Compound; Symmetry; System; Method; Result
BaCaBi2O4I2; Amm2; +2% biaxial strain in the (001) plane; r²SCAN; theoretical smallest direct gap 3.543 eV
HgI4InSnTl; Cm; -; OFR2; mean electron mass 0.30 m_e
ThSi2-type Si2Y; -; +1.5% uniaxial strain along [100]; PET-OMat-S (machine-learned potential); "energy relative to the unstrained cell 0.408 meV/atom; uniaxial stress, positive in tension 0.523 GPa"
ZrVW2N2 (zirconium vanadium tungsten nitride); Amm2; -; MACE-MPA-0 (machine-learned potential); energy of formation -0.56 eV/atom